First-principles data

amorphous InGaZnO4 (cooled at 270 K/ps), O atom (neighbours Zn at 1.87 Å (which has 3 O), Ga at 1.94 Å (5 O), In at 2.18 Å (6 O), Ga at 2.20 Å (5 O); 2.79 Å from the defect) at an O vacancy (charge +2; the missing O was bonded to 1 Ga and 2 Zn; nearest metals Zn at 2.2 Å, Zn at 2.4 Å, Ga at 2.5 Å, Ga at 2.7 Å and Ga at 2.7 Å), 1 eV broadening, energy scale calibrated to ZnO's measured peak by r2SCAN with half a core hole (remark: not checked against measurements; a learned potential made the glass; includes a lasting rearrangement of the glass) -> oxygen K-edge photoabsorption cross section at peak 1 of 3 1.27 Mb, σ_abs at O K-edge peak 2 of 3 0.92 Mb, oxygen K-edge X-ray absorption cross section at peak 3 of 3 0.64 Mb